Calculated properties

## FeGa2S4 (I-42m, no. 121)
r²SCAN+rVV10 results
calculated least direct gap: 0.84 eV

## LuMnSi2 (I41/amd, no. 141)
r2SCAN results
shear modulus: 76 GPa
Young's modulus: 189 GPa

## MnNi6AlH (P4mm, no. 99)
r2SCAN results
density: 7.96 g/cm³
energy above competing phases: 31 meV/atom
cohesive energy: 4.40 eV/atom
states at Fermi level: 0.61 per eV per atom

## Ba(OH)F·2H2O (P4/nmm, no. 129)
HSE06 results
calculated band gap: 6.54 eV

## CrRe2Ir2 (P63/mmc, no. 194)
r2SCAN results
volume: 14.2 Å³/atom

## Mn2PdF6 (P-31m, no. 162)
r2SCAN results
density: 4.66 g/cm³
energy above competing phases: 136 meV/atom
cohesive energy: 4.15 eV/atom

## Li4Eu3GeAs2 (R-3m)
r²SCAN+rVV10 results
volume: 20.8 Å³/atom

## CsLuZn3Se5 (R3m, no. 160)
r²SCAN+rVV10 results
volume: 25.6 Å³/atom